First-principles data

When Li3ScNi2 [P6/mmm] is calculated with r2SCAN meta-GGA, the density is 3.59 g/cm3, the ΔE vs. competing phases is 276 meV/atom, the energy of cohesion is 2.98 eV per atom and the N(EF) is 0.48 per eV per atom.